Relaxed structures from a DFT study of a Ga dangling bond (backed by three N) near the interface of SiO2 on the polar faces of GaN

They can include metastable forms and reference structures, such as a clean host or a free molecule. Learned potentials proposed many of the starting structures, and made any amorphous part.

A reaction's end (FGa79H7N75O73Si33), relaxed in r2SCAN:
268
Lattice="11.4786 0 0 -0.4415 11.4701 0 0.483 -0.349 25.1699" pbc="T T T"
N 2.289 8.852 0.427
N 8.447 7.21 0.505
N 4.578 11.118 0.597
N 9.365 4.187 0.694
N 6.236 4.885 0.741
N 3.209 5.737 0.71
N 0.103 6.485 0.709
N 5.4 8.014 0.68
N 1.873 0.466 0.838
N 0.994 3.472 0.842
N 10.694 9.568 0.817
N 7.704 10.357 0.833
N 10.298 1.193 0.902
N 7.181 1.928 0.893
N 4.095 2.726 0.962
Ga 10.239 7.739 1.25
Ga 4.059 9.35 1.212
Ga 3.702 0.886 1.348
Ga 8 5.438 1.266
Ga 1.866 7.065 1.26
Ga 7.184 8.552 1.323
Ga 1.013 10.093 1.312
Ga 6.743 0.116 1.383
Ga 8.959 2.436 1.435
Ga 2.747 4 1.432
Ga 11.107 4.743 1.357
Ga 4.983 6.206 1.369
Ga 0.548 1.707 1.496
Ga 5.865 3.189 1.522
Ga 9.437 10.892 1.487
N 1.879 7.043 3.242
N 10.23 7.773 3.237
N 4.073 9.316 3.211
N 6.732 0.12 3.341
N 3.659 0.889 3.325
N 11.126 4.722 3.313
N 8.039 5.494 3.253
N 4.968 6.254 3.309
N 7.17 8.536 3.275
N 1.001 10.068 3.272
N 0.563 1.677 3.415
N 8.929 2.437 3.385
N 5.848 3.19 3.435
N 2.747 3.976 3.363
N 9.395 10.844 3.409
Ga 3.197 5.767 3.946
Ga 0.099 6.52 3.899
Ga 8.486 7.259 3.934
Ga 5.394 8.048 3.92
Ga 2.33 8.813 3.921
Ga 10.719 9.538 3.939
Ga 1.892 0.375 3.961
Ga 10.266 1.168 4.019
Ga 7.168 1.899 4.012
Ga 4.063 2.678 4
Ga 0.98 3.474 3.993
Ga 9.355 4.239 3.961
Ga 6.296 4.994 3.981
Ga 7.614 10.314 3.97
Ga 4.523 11.077 3.956
N 1.872 0.372 5.912
N 7.148 1.907 5.949
N 4.054 2.684 5.949
N 0.977 3.456 5.923
N 9.349 4.237 5.911
N 6.282 4.991 5.929
N 3.209 5.751 5.892
N 0.103 6.513 5.871
N 8.481 7.268 5.897
N 5.403 8.043 5.892
N 2.331 8.817 5.881
N 10.719 9.546 5.89
N 7.61 10.316 5.926
N 4.521 11.082 5.919
N 10.26 1.154 5.963
Ga 8.916 2.443 6.537
Ga 11.126 4.721 6.53
Ga 1.884 7.027 6.495
Ga 10.246 7.78 6.533
Ga 9.39 10.81 6.544
Ga 6.728 0.119 6.573
Ga 3.629 0.885 6.556
Ga 0.568 1.665 6.556
Ga 5.83 3.207 6.566
Ga 2.73 3.982 6.56
Ga 8.032 5.499 6.592
Ga 4.963 6.265 6.57
Ga 7.165 8.538 6.571
Ga 4.09 9.305 6.571
Ga 0.99 10.065 6.556
N 1.906 7.025 8.42
N 6.73 0.122 8.532
N 3.613 0.887 8.505
N 0.575 1.656 8.505
N 8.897 2.441 8.463
N 5.811 3.212 8.517
N 2.7 3.991 8.504
N 11.119 4.697 8.475
N 4.971 6.263 8.533
N 10.236 7.777 8.489
N 7.175 8.543 8.537
N 4.104 9.307 8.547
N 0.984 10.059 8.521
N 9.406 10.796 8.495
N 8.01 5.493 8.556
Ga 10.244 1.16 9.016
Ga 0.139 6.503 8.996
Ga 7.142 1.932 9.133
Ga 4.018 2.703 9.095
Ga 9.35 4.205 9.132
Ga 2.309 8.776 9.125
Ga 4.509 11.124 9.146
Ga 1.864 0.364 9.192
Ga 0.955 3.438 9.187
Ga 6.243 4.972 9.242
Ga 3.196 5.76 9.168
Ga 8.486 7.267 9.202
Ga 5.436 8.018 9.208
Ga 10.72 9.524 9.198
Ga 7.644 10.329 9.172
N 10.209 1.171 10.894
N 0.207 6.501 10.863
N 3.949 2.726 10.993
N 7.112 1.942 11.073
N 9.336 4.193 11.074
N 3.216 5.762 11.088
N 2.345 8.774 11.068
N 7.704 10.361 11.121
N 4.477 11.153 11.148
N 1.856 0.346 11.179
N 0.887 3.406 11.215
N 8.483 7.254 11.185
N 5.461 8.05 11.232
N 10.758 9.462 11.246
N 6.2 4.946 11.255
Ga 4.09 9.33 11.484
Ga 11.09 4.82 11.601
Ga 6.755 0.159 11.713
Ga 0.425 1.539 11.708
Ga 8.904 2.398 11.666
Ga 5.709 3.107 11.726
Ga 10.327 7.575 11.662
Ga 9.511 10.893 11.67
Ga 3.611 1.018 11.763
Ga 2.696 4.004 11.793
Ga 8 5.433 11.786
Ga 1.878 6.985 11.776
Ga 7.25 8.613 11.894
Ga 1.07 10.011 11.887
Ga 4.899 6.262 11.952
O 10.63 6.028 13.057
O 10.957 0.31 13.178
O 5.052 2.129 13.24
H 2.712 4.099 13.315
H 1.693 6.933 13.291
O 8.956 2.006 13.442
O 6.662 -0.147 13.463
F 2.414 1.461 13.551
O 8.186 5.297 13.584
O 1.557 9.773 13.62
O 7.414 8.946 13.689
O 4.826 6.395 13.785
Si 9.841 0.932 14.251
H 2.787 2.066 14.294
Si 9.613 5.581 14.253
Si 7.095 10.367 14.411
Si 5.072 2.458 14.821
O 8.517 11.132 14.766
O 3.199 8.089 14.948
Si 2.425 9.514 14.936
O 6.055 3.731 14.981
O 10.169 4.267 14.997
O 3.584 10.665 14.986
Si 3.981 6.687 15.128
O 3.484 2.855 15.228
O 2.877 5.48 15.328
O 9.649 6.842 15.275
O 10.619 1.687 15.458
O 1.018 3.504 15.714
O 6.137 10.259 15.732
O 5.465 1.233 15.781
Si 10.916 3.205 15.948
Si 2.525 4.034 15.931
Si 4.776 11.099 15.998
O 7.418 5.866 16.086
Si 6.83 4.35 16.255
O 1.537 9.594 16.275
O 4.834 6.772 16.548
Si 8.57 6.978 16.458
O 7.95 3.297 16.736
O 8.22 8.553 16.661
O 10.518 9.915 16.869
O 5.701 4.461 17.414
O 10.394 3.338 17.495
O 2.758 4.084 17.503
Si 0.518 9.619 17.5
Si 9.041 9.684 17.502
O 4.272 10.824 17.508
O 8.129 11.006 17.707
Si 5.317 5.969 17.898
O 9.171 6.514 17.888
Si 8.866 3.213 18.084
O 0.543 8.191 18.291
O 0.953 10.817 18.521
O 6.648 6.488 18.718
O 8.605 1.841 18.88
Si 2.794 4.876 18.907
O 4.093 5.852 18.941
Si 4.904 -0.162 19.042
Si 8.036 0.335 19.031
O 9.389 9.208 19.019
O 8.404 4.399 19.098
O 1.488 5.81 19.125
Si 8.183 6.011 19.077
O 6.444 0.297 19.182
O 4.013 1.175 19.282
Si 1.02 7.303 19.566
O 2.915 3.674 19.958
O 4.045 10.056 20.012
Si 1.221 -0.126 20.053
O 2.298 8.042 20.22
O 1.669 1.413 20.286
Si 3.146 2.115 20.291
Si 9.465 10.114 20.369
O 8.172 11.078 20.369
O 8.639 6.649 20.478
O 10.716 11.129 20.458
O 11.274 7.115 20.636
Si 2.885 9.374 20.936
O 1.691 10.459 21.046
Si 9.825 7.372 21.311
O 9.562 8.963 21.485
O 3.978 2.211 21.668
O 5.34 0.036 22.33
O 3.248 8.924 22.461
Si 4.834 1.477 22.808
O 9.694 6.76 22.833
O 5.73 8.955 23.398
O 4.915 4.462 23.5
O 11.062 4.577 23.534
O 2.322 5.042 23.548
O 1.12 7.643 23.493
O 6.051 2.232 23.576
O 9.765 2.225 23.609
O 8.361 4.418 23.62
O 6.978 6.562 23.642
O 1.109 1.185 23.718
O 7.779 -0.251 23.791
O 4.277 6.903 23.79
O 8.322 8.635 23.808
Si 2.286 8.698 23.77
Ga 5.592 10.694 23.776
O 9.903 10.653 23.817
O 3.687 1.039 23.939
Ga 0.755 5.894 23.92
Si 8.534 7.05 23.932
O 1.64 10.198 23.858
Si 9.785 3.764 24.04
Ga 6.602 4.003 23.964
Ga 10.845 0.893 24.099
Si 3.772 5.377 24.082
Si 5.735 7.553 24.078
Si 2.302 0.278 24.248
Si 8.437 10.167 24.233
H 7.633 1.548 25.036
H 1.486 3.069 24.988
H 11.121 9.338 24.97
H 4.657 2.403 25.118

A reaction's end (FGa79H7N75O73Si33), relaxed in r2SCAN:
268
Lattice="11.4786 0 0 -0.4415 11.4701 0 0.483 -0.349 25.1699" pbc="T T T"
N 2.293 8.85 0.429
N 8.449 7.205 0.505
N 4.586 11.114 0.598
N 9.37 4.184 0.693
N 6.24 4.882 0.742
N 3.215 5.735 0.709
N 0.108 6.482 0.708
N 5.402 8.011 0.68
N 1.876 0.461 0.844
N 0.999 3.47 0.842
N 10.697 9.563 0.819
N 7.71 10.355 0.836
N 10.303 1.19 0.901
N 7.186 1.925 0.892
N 4.1 2.724 0.962
Ga 10.242 7.735 1.248
Ga 4.063 9.348 1.211
Ga 3.708 0.883 1.342
Ga 8.005 5.434 1.264
Ga 1.871 7.062 1.257
Ga 7.188 8.55 1.322
Ga 1.016 10.088 1.312
Ga 6.749 0.114 1.384
Ga 8.965 2.432 1.432
Ga 2.753 3.997 1.429
Ga 11.111 4.74 1.356
Ga 4.989 6.204 1.368
Ga 0.552 1.705 1.496
Ga 5.87 3.186 1.523
Ga 9.442 10.889 1.487
N 1.886 7.039 3.24
N 10.235 7.77 3.236
N 4.081 9.313 3.21
N 6.741 0.117 3.342
N 3.668 0.886 3.323
N 11.132 4.719 3.313
N 8.046 5.491 3.254
N 4.976 6.252 3.31
N 7.177 8.534 3.276
N 1.007 10.063 3.272
N 0.569 1.675 3.414
N 8.937 2.433 3.383
N 5.858 3.186 3.437
N 2.755 3.973 3.362
N 9.402 10.841 3.409
Ga 3.205 5.765 3.943
Ga 0.105 6.519 3.894
Ga 8.492 7.256 3.934
Ga 5.402 8.047 3.92
Ga 2.339 8.81 3.917
Ga 10.724 9.535 3.938
Ga 1.9 0.371 3.953
Ga 10.272 1.164 4.017
Ga 7.179 1.894 4.014
Ga 4.072 2.674 3.996
Ga 0.988 3.471 3.99
Ga 9.36 4.233 3.961
Ga 6.304 4.991 3.979
Ga 7.623 10.312 3.974
Ga 4.533 11.073 3.953
N 1.882 0.365 5.904
N 4.067 2.681 5.948
N 0.987 3.455 5.922
N 9.355 4.229 5.913
N 6.292 4.989 5.928
N 3.22 5.749 5.893
N 0.111 6.513 5.866
N 8.487 7.264 5.898
N 5.414 8.043 5.894
N 2.345 8.813 5.877
N 10.723 9.545 5.888
N 7.621 10.315 5.932
N 4.537 11.076 5.914
N 10.269 1.151 5.958
N 7.164 1.901 5.952
Ga 3.641 0.874 6.541
Ga 0.577 1.657 6.544
Ga 8.931 2.434 6.55
Ga 11.131 4.722 6.518
Ga 1.892 7.026 6.486
Ga 10.252 7.78 6.53
Ga 0.998 10.057 6.546
Ga 6.737 0.115 6.583
Ga 5.848 3.202 6.558
Ga 2.742 3.978 6.552
Ga 8.041 5.496 6.592
Ga 4.978 6.265 6.564
Ga 7.176 8.539 6.575
Ga 4.101 9.305 6.573
Ga 9.401 10.814 6.555
N 1.915 7.023 8.414
N 6.739 0.121 8.544
N 3.629 0.875 8.483
N 0.593 1.649 8.487
N 8.921 2.427 8.48
N 5.836 3.207 8.51
N 2.716 3.987 8.508
N 11.12 4.701 8.462
N 4.988 6.265 8.534
N 10.242 7.775 8.484
N 7.187 8.547 8.543
N 0.993 10.042 8.503
N 9.422 10.805 8.508
N 8.019 5.49 8.559
N 4.116 9.307 8.552
Ga 0.143 6.505 8.988
Ga 10.282 1.16 9.063
Ga 7.163 1.927 9.148
Ga 4.049 2.678 9.051
Ga 0.941 3.429 9.142
Ga 9.356 4.199 9.133
Ga 3.213 5.775 9.133
Ga 2.321 8.776 9.121
Ga 1.879 0.348 9.173
Ga 6.254 4.965 9.244
Ga 8.494 7.266 9.203
Ga 5.449 8.025 9.215
Ga 10.73 9.521 9.198
Ga 7.662 10.334 9.186
Ga 4.515 11.127 9.168
N 10.303 1.193 10.946
N 0.213 6.508 10.855
N 3.984 2.708 10.956
N 1.885 0.281 11.11
N 7.137 1.942 11.092
N 9.348 4.187 11.074
N 3.235 5.759 11.085
N 2.368 8.745 11.066
N 7.729 10.371 11.133
N 0.896 3.431 11.177
N 8.487 7.252 11.186
N 5.47 8.05 11.243
N 10.765 9.452 11.235
N 4.477 11.169 11.168
N 6.206 4.935 11.259
Ga 2.694 3.98 11.464
Ga 4.101 9.344 11.496
Ga 11.091 4.831 11.588
Ga 6.763 0.156 11.724
Ga 8.949 2.383 11.686
Ga 5.727 3.088 11.748
Ga 10.33 7.579 11.661
Ga 9.547 10.907 11.695
Ga 3.568 1.045 11.847
Ga 0.562 1.514 11.827
Ga 8.011 5.427 11.781
Ga 1.877 6.986 11.77
Ga 7.266 8.623 11.902
Ga 1.081 9.991 11.856
Ga 4.931 6.264 11.958
F 2.119 1.799 13.11
O 10.643 6.023 13.054
O 10.943 0.236 13.229
O 4.926 2.133 13.233
H 1.713 6.843 13.283
H 2.659 3.743 13.398
H 2.714 4.509 13.364
O 6.657 -0.128 13.475
O 8.966 1.973 13.454
O 8.193 5.301 13.573
O 1.527 9.761 13.602
O 7.379 8.95 13.7
O 4.743 6.295 13.785
Si 9.836 0.898 14.282
Si 9.62 5.57 14.25
Si 7.066 10.371 14.431
Si 5 2.478 14.832
O 8.486 11.121 14.812
O 6.108 3.675 14.908
O 3.209 8.106 14.887
Si 2.403 9.516 14.916
O 10.162 4.245 14.978
O 3.545 10.68 14.964
Si 3.929 6.681 15.133
O 3.553 3.012 15.335
O 9.65 6.829 15.272
O 2.775 5.528 15.368
O 10.613 1.671 15.478
O 1.004 3.514 15.721
O 6.087 10.256 15.735
O 5.428 1.235 15.762
Si 10.912 3.196 15.95
Si 2.503 4.051 15.991
Si 4.731 11.113 15.988
O 7.397 5.868 16.052
Si 6.815 4.34 16.199
O 1.53 9.561 16.265
Si 8.554 6.968 16.442
O 4.797 6.784 16.538
O 8.215 8.546 16.646
O 7.938 3.315 16.73
O 10.516 9.909 16.864
O 5.658 4.461 17.337
O 10.38 3.347 17.492
Si 0.514 9.609 17.496
Si 9.034 9.678 17.488
O 4.22 10.839 17.498
O 2.659 4.118 17.568
O 8.121 10.999 17.69
Si 5.295 5.957 17.87
O 9.15 6.5 17.873
Si 8.851 3.219 18.074
O 0.535 8.183 18.291
O 0.956 10.803 18.521
O 6.629 6.464 18.69
O 8.59 1.84 18.858
O 4.089 5.854 18.937
Si 4.885 -0.148 19.028
Si 8.022 0.336 19.005
Si 2.776 4.897 18.962
O 9.377 9.207 19.009
O 6.431 0.295 19.147
O 8.391 4.393 19.105
Si 8.164 6.001 19.065
O 1.481 5.829 19.216
O 4.009 1.196 19.291
Si 1.002 7.329 19.592
Si 1.214 -0.115 20.044
O 2.932 3.695 20.009
O 4.039 10.075 20.01
O 2.273 8.087 20.238
O 1.647 1.433 20.256
Si 3.131 2.124 20.3
O 8.16 11.091 20.348
Si 9.445 10.118 20.356
O 8.613 6.654 20.462
O 10.711 11.117 20.452
O 11.245 7.157 20.648
Si 2.881 9.41 20.945
O 1.699 10.511 21.061
Si 9.788 7.387 21.304
O 9.507 8.974 21.482
O 3.944 2.187 21.692
O 5.357 0.034 22.325
O 3.248 8.951 22.468
Si 4.831 1.464 22.811
O 9.675 6.761 22.822
O 5.733 8.952 23.397
O 4.922 4.469 23.494
O 11.059 4.582 23.532
O 1.131 7.635 23.489
O 6.042 2.23 23.581
O 9.773 2.222 23.608
O 8.361 4.411 23.622
O 2.325 5.031 23.552
O 6.974 6.557 23.645
O 1.118 1.185 23.723
O 7.786 -0.251 23.795
O 4.272 6.906 23.789
O 8.318 8.631 23.82
Si 2.287 8.698 23.772
O 9.91 10.647 23.821
Ga 5.599 10.691 23.774
Ga 0.76 5.89 23.917
Si 8.529 7.046 23.933
O 1.618 10.188 23.872
O 3.701 1.004 23.952
Si 9.787 3.761 24.038
Ga 6.602 3.999 23.963
Ga 10.852 0.889 24.097
Si 3.774 5.376 24.08
Si 5.733 7.551 24.077
Si 8.442 10.165 24.235
Si 2.302 0.267 24.253
H 7.636 1.544 25.036
H 1.491 3.066 24.988
H 11.126 9.336 24.972
H 4.67 2.401 25.117

A reaction's end (FGa79H7N75O73Si33), relaxed in r2SCAN:
268
Lattice="11.4786 0 0 -0.4415 11.4701 0 0.483 -0.349 25.1699" pbc="T T T"
N 2.322 8.876 0.427
N 8.478 7.229 0.512
N 4.618 11.146 0.596
N 9.406 4.209 0.692
N 6.273 4.909 0.736
N 3.246 5.761 0.711
N 0.139 6.505 0.716
N 5.433 8.045 0.681
N 1.914 0.49 0.84
N 1.036 3.497 0.842
N 10.733 9.593 0.819
N 7.745 10.387 0.838
N 10.34 1.214 0.898
N 7.225 1.954 0.887
N 4.14 2.751 0.958
Ga 4.095 9.38 1.212
Ga 3.745 0.913 1.348
Ga 8.04 5.457 1.268
Ga 1.904 7.09 1.26
Ga 10.278 7.765 1.254
Ga 7.222 8.581 1.326
Ga 1.053 10.118 1.316
Ga 6.783 0.144 1.385
Ga 9.004 2.458 1.434
Ga 2.79 4.022 1.432
Ga 11.146 4.764 1.363
Ga 5.024 6.232 1.365
Ga 0.589 1.732 1.496
Ga 5.91 3.215 1.52
Ga 9.48 10.917 1.492
N 1.931 7.075 3.238
N 10.283 7.805 3.24
N 4.125 9.347 3.21
N 6.789 0.15 3.343
N 3.713 0.918 3.324
N 11.178 4.749 3.318
N 8.095 5.52 3.254
N 5.024 6.284 3.304
N 7.225 8.566 3.275
N 1.053 10.099 3.274
N 0.616 1.706 3.413
N 8.988 2.464 3.383
N 5.909 3.217 3.431
N 2.802 4.005 3.363
N 9.452 10.875 3.412
Ga 3.252 5.801 3.937
Ga 0.153 6.551 3.897
Ga 8.541 7.286 3.935
Ga 5.449 8.078 3.916
Ga 2.383 8.844 3.921
Ga 10.774 9.57 3.948
Ga 1.945 0.406 3.96
Ga 10.324 1.198 4.026
Ga 7.232 1.928 4.014
Ga 4.124 2.707 3.993
Ga 1.035 3.501 3.995
Ga 9.408 4.262 3.968
Ga 6.353 5.023 3.979
Ga 7.673 10.343 3.974
Ga 4.58 11.107 3.954
N 1.938 0.409 5.91
N 4.133 2.718 5.938
N 1.043 3.488 5.925
N 9.413 4.259 5.919
N 6.353 5.025 5.925
N 3.277 5.795 5.879
N 0.17 6.551 5.865
N 8.548 7.295 5.897
N 5.474 8.076 5.885
N 2.395 8.854 5.879
N 10.786 9.586 5.901
N 7.686 10.347 5.929
N 4.593 11.114 5.915
N 10.333 1.188 5.968
N 7.231 1.94 5.95
Ga 3.698 0.919 6.54
Ga 2.807 4.022 6.53
Ga 11.19 4.762 6.521
Ga 1.95 7.065 6.493
Ga 10.313 7.816 6.532
Ga 6.805 0.152 6.567
Ga 0.637 1.696 6.572
Ga 8.997 2.465 6.568
Ga 5.913 3.237 6.557
Ga 8.102 5.528 6.598
Ga 5.035 6.298 6.561
Ga 7.236 8.57 6.569
Ga 4.158 9.333 6.561
Ga 1.062 10.105 6.564
Ga 9.462 10.855 6.566
N 1.979 7.07 8.421
N 6.823 0.157 8.518
N 3.7 0.928 8.483
N 0.665 1.698 8.527
N 8.998 2.451 8.505
N 5.915 3.243 8.507
N 2.799 4.042 8.46
N 11.187 4.751 8.458
N 5.056 6.296 8.523
N 10.309 7.821 8.482
N 7.255 8.574 8.535
N 4.183 9.332 8.531
N 1.071 10.111 8.533
N 9.489 10.852 8.519
N 8.094 5.519 8.568
Ga 4.111 2.75 9.046
Ga 0.209 6.551 8.995
Ga 10.356 1.192 9.114
Ga 7.23 1.955 9.15
Ga 1.052 3.514 9.132
Ga 9.436 4.227 9.147
Ga 3.277 5.803 9.149
Ga 2.39 8.82 9.133
Ga 4.599 11.154 9.1
Ga 1.969 0.414 9.211
Ga 6.321 5.003 9.24
Ga 8.566 7.3 9.203
Ga 5.516 8.05 9.203
Ga 10.8 9.569 9.196
Ga 7.726 10.359 9.176
N 4.055 2.782 10.933
N 0.274 6.562 10.866
N 10.388 1.199 11.027
N 7.2 1.954 11.105
N 1.017 3.543 11.095
N 9.429 4.196 11.093
N 3.301 5.815 11.066
N 2.434 8.828 11.085
N 7.782 10.377 11.115
N 4.588 11.178 11.061
N 2.002 0.418 11.239
N 8.566 7.276 11.194
N 5.54 8.072 11.23
N 10.844 9.503 11.195
N 6.276 4.974 11.263
Ga 4.191 9.378 11.472
Ga 11.181 4.872 11.583
Ga 10.407 7.644 11.645
Ga 6.839 0.154 11.715
Ga 3.8 1.058 11.708
Ga 0.635 1.732 11.683
Ga 9.007 2.397 11.731
Ga 5.786 3.126 11.707
Ga 2.8 4.056 11.746
Ga 9.573 10.881 11.737
Ga 8.085 5.447 11.774
Ga 1.958 7.03 11.767
Ga 7.321 8.634 11.899
Ga 1.126 10.06 11.88
Ga 4.965 6.296 11.95
O 10.715 6.002 13.088
O 4.906 2.002 13.186
H 2.838 4.025 13.275
H 1.765 6.892 13.273
O 6.05 11.108 13.395
O 10.133 11.28 13.43
O 8.873 1.878 13.471
F 0.985 1.968 13.493
O 8.251 5.237 13.567
O 1.389 9.662 13.625
O 7.44 8.894 13.712
O 4.762 6.383 13.786
Si 9.667 5.542 14.244
Si 9.621 0.738 14.344
Si 6.917 10.248 14.448
H 1.069 2.675 14.649
Si 4.993 2.342 14.785
O 6.091 3.554 14.858
Si 2.271 9.455 14.935
O 10.213 4.208 14.991
O 3.097 8.055 14.978
O 3.374 10.658 14.976
O 8.125 11.181 15.036
Si 3.898 6.661 15.118
O 3.548 2.859 15.346
O 2.794 5.431 15.334
O 9.633 6.763 15.307
O 10.46 1.557 15.507
O 1.004 3.223 15.546
O 5.427 1.101 15.712
O 5.864 10.023 15.677
Si 10.772 3.062 15.947
Si 2.535 3.96 15.915
O 7.334 5.799 16.011
Si 4.609 11.002 15.97
Si 6.774 4.266 16.145
O 1.391 9.528 16.277
Si 8.488 6.893 16.429
O 4.758 6.73 16.531
O 8.121 8.461 16.644
O 7.926 3.282 16.71
O 10.382 9.89 16.885
O 5.587 4.368 17.256
O 10.356 3.271 17.501
O 2.391 4.027 17.49
Si 0.386 9.594 17.507
Si 8.902 9.614 17.495
O 4.132 10.788 17.497
O 7.938 10.893 17.717
Si 5.226 5.853 17.833
O 9.058 6.415 17.868
Si 8.8 3.149 18.079
O 0.429 8.176 18.316
O 0.838 10.8 18.514
O 6.542 6.327 18.701
O 8.53 1.758 18.826
O 3.977 5.7 18.842
Si 2.626 4.808 18.89
Si 4.78 -0.18 19.019
Si 7.904 0.276 19.018
O 9.257 9.146 19.014
O 8.353 4.31 19.12
O 1.368 5.784 19.15
Si 8.094 5.918 19.074
O 6.314 0.3 19.17
O 3.881 1.152 19.25
Si 0.93 7.285 19.576
O 2.769 3.612 19.94
O 3.938 10.051 20.006
Si 1.109 -0.186 20.063
O 2.244 7.985 20.205
Si 3.046 2.066 20.302
O 1.581 1.338 20.35
Si 9.337 10.069 20.354
O 8.045 11.036 20.361
O 10.594 11.08 20.442
O 8.558 6.586 20.461
O 11.191 7.113 20.649
Si 2.802 9.329 20.922
O 1.557 10.357 21.035
Si 9.73 7.341 21.296
O 9.427 8.924 21.474
O 3.945 2.192 21.637
O 5.345 0.049 22.323
O 3.227 8.901 22.433
Si 4.838 1.496 22.782
O 9.652 6.747 22.821
O 5.732 8.981 23.394
O 6.066 2.259 23.526
O 4.936 4.486 23.496
O 11.082 4.608 23.526
O 1.115 7.673 23.518
O 9.805 2.244 23.606
O 8.383 4.422 23.623
O 2.346 5.069 23.551
O 1.141 1.202 23.717
O 6.985 6.579 23.652
O 7.809 -0.233 23.785
O 4.295 6.929 23.796
Si 2.301 8.712 23.774
O 8.331 8.65 23.836
Ga 5.619 10.724 23.769
O 9.932 10.666 23.808
O 3.714 1.078 23.94
Ga 0.778 5.916 23.928
Si 8.538 7.064 23.949
O 1.69 10.226 23.855
Si 9.814 3.783 24.038
Ga 6.622 4.019 23.956
Ga 10.878 0.906 24.097
Si 3.797 5.402 24.086
Si 5.752 7.583 24.082
Si 8.466 10.188 24.238
Si 2.338 0.304 24.253
H 7.684 1.57 25.031
H 1.527 3.096 24.989
H 11.16 9.36 24.972
H 4.697 2.423 25.113
